## Mn solute atom at the [1-10]-axis Σ11 symmetric tilt CSL boundary on the (332) plane of fcc Cu, one solute atom per 1.20 nm²
RPBE results
remark: the same calculation in r2SCAN missed its lab check
min E_seg vs. substitutional solute in bulk Cu (E_seg < 0: segregation favored): -0.15 eV